crystal  case  theory  remark  surface-normal component of the infrared intensity per cell [km/mol]
Si(100)-(2×1), with one H on each dimer atom  band of the rock of CH3 bonded to N (mixed with the rock of CH3 bonded to C; the lower in wavenumber of 2 such; 2 modes per cell) at the reacting site after the step Si-H* + Hf(NEtMe)4 → Si-NEtMe* + HfH(NEtMe)3, 1.2 nm² cell  DFT (PBEsol)  not checked against measurements; the product may have lower forms  1.5
OH-terminated amorphous SiO$_2$ (4.1 OH nm⁻²)  band of the bend of OH bonded to Si (mixed with the Si-O stretch of OH bonded to Si; motion of the slab's own bonds; the lower in wavenumber of 2 such; one mode per cell) at the reacting site before the step O-H* + Si(nPr)Cl3 → O-Si(nPr)Cl2* + HCl, A$_{cell}$ = 1.5 nm²  rev-vdW-DF2  not checked against measurements; one small patch, and a learned potential made the glass; less sure, as it couples to atoms that were held  20